A Zn atom (bonded to 3 O and 1 H; to 4 O without the defect; 1.71 Å from the defect) at an O vacancy holding one H (charge +1; as H on metal; the missing O was bonded to 1 In and 3 Zn; nearest metals Zn at 1.7 Å, Zn at 2.0 Å, Zn at 2.3 Å, In at 2.8 Å and In at 3.1 Å) in non-crystalline In-Zn oxide of metal composition In:Zn = 1:2 was studied in HSE06 on r2SCAN geometries (remark: such values missed their lab check; a learned potential made the glass; includes a lasting rearrangement of the glass), where its ⁶⁷Zn quadrupole coupling constant (C_Q) equals 14.2 MHz.